First-principles data

| formula | symmetry | functional | remark | result |
|---|---|---|---|---|
| Ba$_4$SbCl$_5$ | Immm | DFT-PBEsol | doubtful: differences from other cells or methods may come from unequal k-meshes, smearings or other settings | direction-averaged optical dielectric constant 4.220 |
| CsYIn2Br5Cl | P1 | DFT-HSE06 | - | E$_f$ -1.62 eV atom⁻¹ |
| CuPt-type Ga$_2$AsSb | - | PET-OMAD-S (machine-learned potential) | - | V/N 25.6 Å3/atom |
| HgGaCl | P3m1 | rev-vdW-DF2 | - | average electron effective mass 0.34 m0 |